BaGdAuSe3 in No. 63 was studied in r2SCAN+rVV10, where its mean spins with what they induce (Gd) equals 7 μB.
CdC10N2H8I2 in Cmmm was studied in r2SCAN+rVV10, where its mean electron effective mass equals 4.70 electron masses.
AgCu2TeSe4 in No. 121 was studied in r2SCAN+rVV10, where its mean Bader basin volume (Ag) equals 23.0 Å³, its mean Bader basin volume (Cu) equals 14.9 Å³, its mean Bader basin volume (Te) equals 29.0 Å³ and its mean Bader basin volume (Se) equals 28.1 Å³.
RbAgZrBr6 in No. 163 was studied in r2SCAN+rVV10, where its electrons per atom (filled shells, Rb 4p) equals 6.0, its band centre from the valence band top (filled shells, Rb 4p) equals -9.83 eV, its electrons per atom (filled shells, Ag 4d) equals 9.9, its band centre from the valence band top (filled shells, Ag 4d) equals -1.79 eV, its electrons per atom (filled shells, Zr 4d) equals 2.4 and its electrons per atom (filled shells, Br 4p) equals 5.4.